Computed values

| Formula | System | Functional | Remark | Result |
|---|---|---|---|---|
| 4H-silicon carbide | defect pair of Ti replacing Si and F replacing C, 4H polytype, charge +3, on the C site with 4 Si at 1.88 to 1.90 Å and the Si site with 4 C at 1.88 to 1.89 Å, atom: C with 3 Si at 1.88 to 1.89 Å and 1 Ti at 1.96 Å, 2.0 Å from the defect | r2SCAN ΔSCF | such values missed their lab check | C 1s binding energy shift with respect to the corresponding site in the pristine bulk 0.83 eV; C 1s core-level binding energy shift relative to the average over C sites in the perfect crystal 0.80 eV; initial-state C 1s binding-energy shift with respect to the corresponding site in the pristine crystal 1.03 eV; core-hole screening component of the carbon 1s XPS chemical shift vs. the same crystallographic site in the defect-free crystal -0.20 eV |
| the reaction SiH3Cl* → SiH3* + Cl* on Co/Si-terminated CoSi(100) precovered with 8.5 Cl per nm² | 1.17 nm² cell | RPBE//rev-vdW-DF2 | the surface itself rearranges; an adsorbed state may be short-lived; the saddle has no imaginary mode on a rigid slab; the layer rearranges into a higher form than its reference, and a lower one may exist; the reactant is unbound in this method, so this means little | activation energy (E_a) relative to the adsorbed reactant state 4.69 eV |